Compound  Symmetry  Case  Functional  Remark  Calculated band gap [eV]  measured
SnTe4Zr  -  ultrathin sheet  r²SCAN+SOC  -  0.00  -
CrN2W  Pmm2, #25  +4.5% shear strain between [010] and [001]  DFT (PBE)  doubtful  0.00  -
Ga4Se3Te  P3m1, #156  -0.75% uniaxial strain along [1-100]  MS2  -  0.79  -
Mg2CdZnO4  Pm  +3.38% shear strain between [001] and [010]  AM05  -  1.17  -
MoSnS4  P-6m2  -  HSE03  -  0.40  -
Ge2S5SbSc  P3m1, #156  -  HSE06 hybrid DFT  -  1.07  -
BrClLi2  Fd-3m, #227  -  revPBE+D3(BJ)  -  5.39  -
Sc2O3 (scandium sesquioxide)  P-3m1, #164  -  DFT (PBE)  -  3.49  Sc2O3 (Ia-3): band gap 6.0 eV (approximate)
In6AlBN8  P-42m  -  DFT-LDA  -  0.27  -
Ge2Sb2Te5 (GST225)  P1, #1  P1 order with 56% unlike pairs  PBEsol0  -  1.17  Ge2Sb2Te5 (amorphous): optical gap 0.7 eV (Tauc gap, r = 2, approximate, Tauc plot)
W2S3Se  P2/m  -  GLLB-SC  -  1.45  -
O4SiSn  Cmmm, #65  -  r2SCAN meta-GGA  -  2.95  -